Simulation summary

Ca2BaSi3O9 in P-1 / the Bethe-Salpeter equation (on r2SCAN's bands) / S_1 exciton binding energy (BSE) 0.693 eV / exciton singlet–triplet splitting 79.3 meV / offset above S_1 of the lowest singlet exciton that is not optically dark 0.000 meV / energy of the first bright exciton relative to the lowest singlet exciton 570 meV
ordered Ga0.5Al0.5PO4 in C2 / the Bethe-Salpeter equation (on r2SCAN's bands) / S_1 exciton binding energy (BSE) 1.313 eV / exciton singlet–triplet splitting 308.4 meV / oscillator strength of the first bright exciton along its strongest polarization direction 1.24 per nm³ / total oscillator strength f_tot of the first bright exciton 0.41 per nm³ / offset above S_1 of the lowest singlet exciton that is not optically dark 0.000 meV / energy of the first bright exciton relative to the lowest singlet exciton 375 meV
Ca4SiP4 in P-43n / the Bethe-Salpeter equation (on r2SCAN's bands) / S_1 exciton binding energy (BSE) 0.107 eV / offset above S_1 of the lowest singlet exciton that is not optically dark 0.000 meV
Sn2TiO4 in P42/mbc / the Bethe-Salpeter equation (on r2SCAN's bands) / S_1 exciton binding energy (BSE) 0.252 eV / energy of the first bright exciton relative to the lowest singlet exciton 0.000 meV / offset above S_1 of the lowest singlet exciton that is not optically dark 0.000 meV / total oscillator strength f_tot of the first bright exciton 0.13 per nm³ / oscillator strength of the first bright exciton along its strongest polarization direction 0.2 per nm³ / exciton singlet–triplet splitting 6.1 meV
MgAl2GeN4 in I-42m / the Bethe-Salpeter equation (on r2SCAN's bands) / S_1 exciton binding energy (BSE) 0.188 eV / oscillator strength of the first bright exciton along its strongest polarization direction 1.5 per nm³ / total oscillator strength f_tot of the first bright exciton 1.00 per nm³ / offset above S_1 of the lowest singlet exciton that is not optically dark 0.000 meV / energy of the first bright exciton relative to the lowest singlet exciton 0.000 meV
monazite-type SrSeO4 / the Bethe-Salpeter equation (on r2SCAN's bands) / S_1 exciton binding energy (BSE) 1.637 eV / exciton singlet–triplet splitting 529.7 meV / oscillator strength of the first bright exciton along its strongest polarization direction 0.8 per nm³ / total oscillator strength f_tot of the first bright exciton 0.28 per nm³ / offset above S_1 of the lowest singlet exciton that is not optically dark 1035 meV / energy of the first bright exciton relative to the lowest singlet exciton 1035 meV
K2NiF4-type AlNdCaO4 in I4mm / the Bethe-Salpeter equation (on r2SCAN's bands) / S_1 exciton binding energy (BSE) 0.429 eV / exciton singlet–triplet splitting 27.1 meV / oscillator strength of the first bright exciton along its strongest polarization direction 0.3 per nm³ / total oscillator strength f_tot of the first bright exciton 0.21 per nm³ / offset above S_1 of the lowest singlet exciton that is not optically dark 0.000 meV / energy of the first bright exciton relative to the lowest singlet exciton 0.000 meV
schiavinatoite (NbBO4) / the Bethe-Salpeter equation (on r2SCAN's bands) / S_1 exciton binding energy (BSE) 0.528 eV / exciton singlet–triplet splitting 94.5 meV / oscillator strength of the first bright exciton along its strongest polarization direction 1.0 per nm³ / total oscillator strength f_tot of the first bright exciton 0.33 per nm³ / offset above S_1 of the lowest singlet exciton that is not optically dark 0.000 meV / energy of the first bright exciton relative to the lowest singlet exciton 0.000 meV
Nb2Cs3S11 in P21/c / the Bethe-Salpeter equation (on r2SCAN's bands) / S_1 exciton binding energy (BSE) 0.730 eV / exciton singlet–triplet splitting 199.1 meV / offset above S_1 of the lowest singlet exciton that is not optically dark 0.000 meV
MgK6O4 in P63mc / the Bethe-Salpeter equation (on r2SCAN's bands) / S_1 exciton binding energy (BSE) 0.788 eV / exciton singlet–triplet splitting 43.1 meV / oscillator strength of the first bright exciton along its strongest polarization direction 1.2 per nm³ / total oscillator strength f_tot of the first bright exciton 0.41 per nm³ / offset above S_1 of the lowest singlet exciton that is not optically dark 196 meV / energy of the first bright exciton relative to the lowest singlet exciton 230 meV
alpha-Si3N4 in P31c / the Bethe-Salpeter equation (on r2SCAN's bands) / S_1 exciton binding energy (BSE) 0.651 eV / exciton singlet–triplet splitting 133.0 meV / oscillator strength of the first bright exciton along its strongest polarization direction 0.2 per nm³ / total oscillator strength f_tot of the first bright exciton 0.14 per nm³ / offset above S_1 of the lowest singlet exciton that is not optically dark 383 meV / energy of the first bright exciton relative to the lowest singlet exciton 451 meV; vs experimental value: Si3N4 (γ (spinel type), Fd-3m): exciton binding energy = 0.6 eV
orthorhombic ScPrO3 / the Bethe-Salpeter equation (on r2SCAN's bands) / S_1 exciton binding energy (BSE) 0.610 eV / exciton singlet–triplet splitting 43.7 meV / oscillator strength of the first bright exciton along its strongest polarization direction 2.3 per nm³ / total oscillator strength f_tot of the first bright exciton 0.76 per nm³ / offset above S_1 of the lowest singlet exciton that is not optically dark 0.000 meV / energy of the first bright exciton relative to the lowest singlet exciton 0.000 meV
Nd2O2Se in P-3m1 / the Bethe-Salpeter equation (on r2SCAN's bands) / S_1 exciton binding energy (BSE) 0.248 eV / exciton singlet–triplet splitting 25.1 meV / offset above S_1 of the lowest singlet exciton that is not optically dark 0.000 meV
Zn3Zr2O7 in Cmc21 / the Bethe-Salpeter equation (on r2SCAN's bands) / S_1 exciton binding energy (BSE) 0.215 eV / exciton singlet–triplet splitting 14.9 meV / offset above S_1 of the lowest singlet exciton that is not optically dark 0.000 meV / energy of the first bright exciton relative to the lowest singlet exciton 205 meV
Ta2O9Te2 in P21/c / the Bethe-Salpeter equation (on r2SCAN's bands) / S_1 exciton binding energy (BSE) 0.686 eV / exciton singlet–triplet splitting 122.7 meV / oscillator strength of the first bright exciton along its strongest polarization direction 0.6 per nm³ / total oscillator strength f_tot of the first bright exciton 0.20 per nm³ / offset above S_1 of the lowest singlet exciton that is not optically dark 44 meV / energy of the first bright exciton relative to the lowest singlet exciton 103 meV
Mg2CaN2 in P-3m1, gap: HSE06 / the Bethe-Salpeter equation (on r2SCAN's bands) / S_1 exciton binding energy (BSE) 0.125 eV / energy of the first bright exciton relative to the lowest singlet exciton 0.000 meV / offset above S_1 of the lowest singlet exciton that is not optically dark 0.000 meV / total oscillator strength f_tot of the first bright exciton 0.29 per nm³ / oscillator strength of the first bright exciton along its strongest polarization direction 0.9 per nm³